Computed values

We ran optB88-vdW//rev-vdW-DF2 on the reaction MoBr4(g) + 2 BH3(g) → Mo(s) + 2 BHBr2(g) + 2 H2(g) (remark: this method missed its lab check, putting depositions too far uphill) and found that its ΔE_elec of reaction is -1.96 eV, its reaction Gibbs energy at 200 °C with all gaseous species at partial pressures of 1 bar is -2.47 eV, its reaction Gibbs energy at 300 °C with all gaseous species at partial pressures of 1 bar is -2.56 eV and its reaction Gibbs energy at 400 °C with all gaseous species at partial pressures of 1 bar is -2.64 eV.

When the reaction Ru(dmpd)2(g) + 28 O3(g) → Ru(s) + 14 CO2(g) + 11 H2(g) + 28 O2(g) (dmpd: 2,4-dimethylpentadienyl) is calculated with rev-vdW-DF2 (remark: this method missed its lab check, putting depositions too far uphill), the ΔE_elec of reaction is -90.93 eV, the reaction Gibbs energy at 200 °C with all gaseous species at partial pressures of 1 bar is -107.95 eV, the reaction Gibbs energy at 300 °C with all gaseous species at partial pressures of 1 bar is -111.19 eV and the reaction Gibbs energy at 400 °C with all gaseous species at partial pressures of 1 bar is -114.39 eV.